DFT results

Rh(acac)3* → Rh(CH3C(O)CHC(CH2)O)(acac)2* + H* step on rhodium (211) bearing 5.6 adsorbed CO per nm², 1.78 nm² cell, acac: acetylacetonate by harmonic transition-state theory on r2SCAN+rVV10//rev-vdW-DF2 (remark: the same calculation in rev-vdW-DF2 missed its lab check on clean surfaces' barriers; the slab's lower magnetic state isn't used; may be too fast, as any rise to the separated fragments isn't counted) → log10 of the forward rate constant in s⁻¹ (200 °C) 8.8, log10 of the forward rate constant in s⁻¹ (300 °C) 9.5, log10 of the forward rate constant in s⁻¹ (400 °C) 10.0
CH2CHC* → CHCHC* + H* on Al/Cu-terminated θ-CuAl2(101) by harmonic transition-state theory on r2SCAN+rVV10//rev-vdW-DF2 (remark: the same calculation in rev-vdW-DF2 missed its lab check on barriers; the surface itself rearranges) → log10 of the forward rate constant in s⁻¹ (200 °C) 1.9, log10 of the forward rate constant in s⁻¹ (300 °C) 3.9, log10 of the forward rate constant in s⁻¹ (400 °C) 5.3, log10 of the backward rate constant in s⁻¹ (300 °C, per site at unit coverages) 3.4
the reaction PH3* → PH2* + H* on Co/Si-terminated CoSi2(110) by harmonic transition-state theory on RPBE//rev-vdW-DF2 → log10 of the forward rate constant in s⁻¹ (200 °C) 3.8, log10 of the forward rate constant in s⁻¹ (300 °C) 5.3, log10 of the forward rate constant in s⁻¹ (400 °C) 6.4, log10 of the backward rate constant in s⁻¹ (300 °C, per site at unit coverages) 6.0, log10 of the reaction probability per collision from the gas (300 °C) -3.2
the reaction MoHCp2* → MoCp2* + H* on Si-terminated hexagonal MoSi2(10-11) by harmonic transition-state theory on optB88-vdW//rev-vdW-DF2 (remark: the same calculation in rev-vdW-DF2 missed its lab check on barriers; the surface itself rearranges) → log10 of the forward rate constant in s⁻¹ (200 °C) 10.1, log10 of the forward rate constant in s⁻¹ (300 °C) 10.7, log10 of the forward rate constant in s⁻¹ (400 °C) 11.1, log10 of the backward rate constant in s⁻¹ (300 °C, per site at unit coverages) 4.0
C2* → 2 C* on the Ir(100) surface by harmonic transition-state theory on r2SCAN+rVV10//rev-vdW-DF2 (remark: the same calculation in rev-vdW-DF2 missed its lab check on barriers) → log10 of the forward rate constant in s⁻¹ (200 °C) 1.4, log10 of the forward rate constant in s⁻¹ (300 °C) 3.5, log10 of the forward rate constant in s⁻¹ (400 °C) 4.9, log10 of the backward rate constant in s⁻¹ (300 °C, per site at unit coverages) -9.2
transfer of one oxygen atom from N2O* to the surface, leaving N2*, on Mo(110) initially covered with 2.3 Cp rings/nm², 1.75 nm² cell by harmonic transition-state theory on RPBE//rev-vdW-DF2 (remark: an adsorbed state may be short-lived; it may split as it lands) → log10 of the forward rate constant in s⁻¹ (200 °C) 12.9, log10 of the forward rate constant in s⁻¹ (300 °C) 12.9, log10 of the forward rate constant in s⁻¹ (400 °C) 13.0
the reaction Ru(cymene)(chd)* + O* → Ru(cyclo[CH2CHCHCHCHCH])(cymene)* + OH* on Ru(0001) precovered with 7.5 O per nm², 1.59 nm² cell, chd: 1,3-cyclohexadiene, cymene: p-cymene by harmonic transition-state theory on rev-vdW-DF2 (remark: this method missed its lab check on clean surfaces' barriers; includes a transfer of charge that depends on the cell, and is probably overstated; may be too fast, as any rise to the separated fragments isn't counted) → log10 of the forward rate constant in s⁻¹ (200 °C, per site at unit coverages) 8.2, log10 of the forward rate constant in s⁻¹ (300 °C, per site at unit coverages) 8.9, log10 of the forward rate constant in s⁻¹ (400 °C, per site at unit coverages) 9.4
reaction Co(iPr-amd)2* → Co(CH3CH(CH3)NC(CH3)NC(CH3)CH3)(iPr-amd)* + H* on Co/Si-terminated CoSi(100) precovered with 1.9 N(CH3)2 per nm², 1.56 nm² cell, iPr-amd: N,N'-diisopropylacetamidinate by harmonic transition-state theory on RPBE//rev-vdW-DF2 (remark: close to its periodic image, so may depend on the cell's size; the barrier may be far too high, as the path may not begin at the reactant's lowest pose; may be too fast, as any rise to the separated fragments isn't counted; may be bound too weakly, as this method favours another spin; the reactant is unbound in this method, so this means little) → log10 of the forward rate constant in s⁻¹ (200 °C) -12.5, log10 of the forward rate constant in s⁻¹ (300 °C) -8.1, log10 of the forward rate constant in s⁻¹ (400 °C) -4.9
reaction Ni(CH2CHCH2)(Cp)* → Ni(CH2CHCH)(Cp)* + H* on Si-terminated NiSi2(111) precovered with 5.2 I per nm², 1.15 nm² cell by harmonic transition-state theory on rev-vdW-DF2 (remark: this method missed its lab check on clean surfaces' barriers; the barrier may be too high, as the path starts above the reactants' lowest state; the barrier may be too low, as DFT didn't follow the whole path; may be too fast, as any rise to the separated fragments isn't counted) → log10 of the forward rate constant in s⁻¹ (200 °C) 4.8, log10 of the forward rate constant in s⁻¹ (300 °C) 6.2, log10 of the forward rate constant in s⁻¹ (400 °C) 7.2
reaction Zr(CH3O)(MeCp)2(CH3)* + H* → Zr(MeCp)2(CH3)* + CH3OH* on Si-terminated ZrSi2(021) (axes c < a < b) by harmonic transition-state theory on r2SCAN+rVV10//rev-vdW-DF2 (remark: the same calculation in rev-vdW-DF2 missed its lab check on barriers; only an estimate, as no saddle converged) → log10 of the forward rate constant in s⁻¹ (200 °C, per site at unit coverages) -10.5, log10 of the forward rate constant in s⁻¹ (300 °C, per site at unit coverages) -6.4, log10 of the forward rate constant in s⁻¹ (400 °C, per site at unit coverages) -3.6, log10 of the backward rate constant in s⁻¹ (300 °C, per site at unit coverages) 3.6
adsorbed CH3CHCH → adsorbed CH3CCH + adsorbed H on η2-CuAl(001) with Al/Cu termination, lattice axes labelled so that b < c < a by harmonic transition-state theory on optB88-vdW//rev-vdW-DF2 (remark: the same calculation in rev-vdW-DF2 missed its lab check on barriers) → log10 of the forward rate constant in s⁻¹ (200 °C) 3.7, log10 of the forward rate constant in s⁻¹ (300 °C) 5.2, log10 of the forward rate constant in s⁻¹ (400 °C) 6.3, log10 of the backward rate constant in s⁻¹ (300 °C, per site at unit coverages) 4.8
the reaction Si2Cl6* → 2 SiCl3* on Si-terminated Mo3Si(110) precovered with 3.0 N(CH3)2 per nm², 1.35 nm² cell by harmonic transition-state theory on rev-vdW-DF2 (remark: this method missed its lab check on clean surfaces' barriers; the layer rearranges into a higher form than its reference, and a lower one may exist; no saddle was found on the path; may be too fast, as any rise to the separated fragments isn't counted) → log10 of the forward rate constant in s⁻¹ (200 °C) 0.9, log10 of the forward rate constant in s⁻¹ (300 °C) 3.0, log10 of the forward rate constant in s⁻¹ (400 °C) 4.5, log10 of the reaction probability per collision from the gas (300 °C, if the layer doesn't block it) -10.4
reaction CH3NCH* → CH2NCH* + H* on Si-terminated IrSi(011) (axes b < a < c) precovered with 7.6 Si per nm², 1.57 nm² cell by harmonic transition-state theory on rev-vdW-DF2 (remark: this method missed its lab check on clean surfaces' barriers; the surface itself rearranges) → log10 of the forward rate constant in s⁻¹ (200 °C) 1.5, log10 of the forward rate constant in s⁻¹ (300 °C) 3.4, log10 of the forward rate constant in s⁻¹ (400 °C) 4.7, log10 of the backward rate constant in s⁻¹ (300 °C, per site at unit coverages) 6.5
the reaction NiCl2* → NiCl* + Cl* on Ni-terminated δ-Ni2Si(100) (axes b < a < c) precovered with 5.7 Cl per nm², 1.05 nm² cell by harmonic transition-state theory on rev-vdW-DF2 (remark: this method missed its lab check on clean surfaces' barriers; an adsorbed state may be short-lived; it may split as it lands; the saddle has no imaginary mode on a rigid slab) → log10 of the forward rate constant in s⁻¹ (200 °C) 4.8, log10 of the forward rate constant in s⁻¹ (300 °C) 6.2, log10 of the forward rate constant in s⁻¹ (400 °C) 7.1
reaction NiCl2* + Al* → AlCl* + NiCl* on Al/Ni-terminated NiAl(110) precovered with 12.8 Al per nm², 0.94 nm² cell by harmonic transition-state theory on optB88-vdW//rev-vdW-DF2 (remark: the same calculation in rev-vdW-DF2 missed its lab check on clean surfaces' barriers; it may split as it lands; the surface itself rearranges; the barrier may be too low, as DFT didn't follow the whole path; a lower minimum lies just before the saddle; DFT didn't follow the whole path; may be too fast, as any rise to the separated fragments isn't counted) → log10 of the forward rate constant in s⁻¹ (200 °C, per site at unit coverages) 13.0, log10 of the forward rate constant in s⁻¹ (300 °C, per site at unit coverages) 13.1, log10 of the forward rate constant in s⁻¹ (400 °C, per site at unit coverages) 13.1
transfer of one H atom from adsorbed cyclo[CH2CH2CH2CH2CH] to the surface, giving cyclo[CH2CH2CH2CHCH]*, on the aluminum-terminated (10-11) facet of Ni2Al3 by harmonic transition-state theory on RPBE//rev-vdW-DF2 → log10 of the forward rate constant in s⁻¹ (200 °C) 2.6, log10 of the forward rate constant in s⁻¹ (300 °C) 4.5, log10 of the forward rate constant in s⁻¹ (400 °C) 5.8, log10 of the backward rate constant in s⁻¹ (300 °C, per site at unit coverages) 2.3
Si3H8_ads + Cl_ads → SiH3SiH2SiH2_ads + HCl_ads on mixed Ni/Si-terminated NiSi(111) pre-covered with 6.9 Cl per nm², 1.16 nm² cell by harmonic transition-state theory on optB88-vdW//rev-vdW-DF2 (remark: the same calculation in rev-vdW-DF2 missed its lab check on clean surfaces' barriers; an adsorbed state may be short-lived; the layer rearranges into a higher form than its reference, and a lower one may exist; the surface itself rearranges) → log10 of the forward rate constant in s⁻¹ (200 °C, per site at unit coverages) -1.6, log10 of the forward rate constant in s⁻¹ (300 °C, per site at unit coverages) 0.9, log10 of the forward rate constant in s⁻¹ (400 °C, per site at unit coverages) 2.6
dissociation of adsorbed AlBr3 into AlBr2* and Br* on Al-terminated ZrAl3(110) (D0₂₃ structure) by harmonic transition-state theory on rev-vdW-DF2 (remark: this method missed its lab check on barriers) → log10 of the forward rate constant in s⁻¹ (200 °C) 12.3, log10 of the forward rate constant in s⁻¹ (300 °C) 12.3, log10 of the forward rate constant in s⁻¹ (400 °C) 12.4, log10 of the backward rate constant in s⁻¹ (300 °C, per site at unit coverages) 11.0, log10 of the reaction probability per collision from the gas (300 °C) 0.0
SiFCH3* → SiCH3* + F* on the Si-terminated Mo5Si3(110) surface by harmonic transition-state theory on optB88-vdW//rev-vdW-DF2 (remark: the same calculation in rev-vdW-DF2 missed its lab check on barriers) → log10 of the forward rate constant in s⁻¹ (200 °C) 4.4, log10 of the forward rate constant in s⁻¹ (300 °C) 5.8, log10 of the forward rate constant in s⁻¹ (400 °C) 6.8, log10 of the backward rate constant in s⁻¹ (300 °C, per site at unit coverages) 8.7
loss of one H atom from adsorbed CH2C(O)CHC(CH2)O to the Al/Ru-terminated RuAl(110) surface, leaving CH2C(O)CHC(CH)O* and H* by harmonic transition-state theory on RPBE//rev-vdW-DF2 → log10 of the forward rate constant in s⁻¹ (200 °C) 12.1, log10 of the forward rate constant in s⁻¹ (300 °C) 12.3, log10 of the forward rate constant in s⁻¹ (400 °C) 12.4, log10 of the backward rate constant in s⁻¹ (300 °C, per site at unit coverages) 8.8
*Al(CH3)3 decomposition to *Al(CH3)2 + *CH3 over the Al-terminated (110) facet of Al3Ta already covered by 8.6 Cl adatoms per nm², 1.4 nm² cell by harmonic transition-state theory on RPBE//rev-vdW-DF2 (remark: the surface itself rearranges; the layer rearranges into a lower form than its reference; the layer has a lower arrangement that the search missed; counts from the reactant's rearranged layer; the top may be too high, as its layer is in a higher form than the reactant's; may include a further rebuilding of the surface; only an estimate, as no saddle converged; the reactant is unbound in this method, so this means little) → log10 of the forward rate constant in s⁻¹ (200 °C) -0.3, log10 of the forward rate constant in s⁻¹ (300 °C) 1.7, log10 of the forward rate constant in s⁻¹ (400 °C) 3.1
reaction SiH3CH3* → CH3* + SiH3* on Si-terminated PtSi(011) (axes b < a < c) precovered with 3.8 CH3 per nm², 1.58 nm² cell by harmonic transition-state theory on r2SCAN+rVV10//rev-vdW-DF2 (remark: the same calculation in rev-vdW-DF2 missed its lab check on clean surfaces' barriers) → log10 of the forward rate constant in s⁻¹ (200 °C) -1.5, log10 of the forward rate constant in s⁻¹ (300 °C) 0.7, log10 of the forward rate constant in s⁻¹ (400 °C) 2.3, log10 of the backward rate constant in s⁻¹ (300 °C, per site at unit coverages) -11.8, log10 of the reaction probability per collision from the gas (300 °C, if the layer doesn't block it) -11.4
fragmentation Ta(CH3)(NH)Cl2(a) → Ta(NH)Cl2(a) + CH3(a) on (10-11)-oriented ε-TaN with nitrogen termination by harmonic transition-state theory on rev-vdW-DF2 (remark: this method missed its lab check on barriers; the barrier may be far too high, as the path may not begin at the reactant's lowest pose; DFT didn't follow the whole path) → log10 of the forward rate constant in s⁻¹ (200 °C) 6.5, log10 of the forward rate constant in s⁻¹ (300 °C) 7.6, log10 of the forward rate constant in s⁻¹ (400 °C) 8.3, log10 of the backward rate constant in s⁻¹ (300 °C, per site at unit coverages) 1.7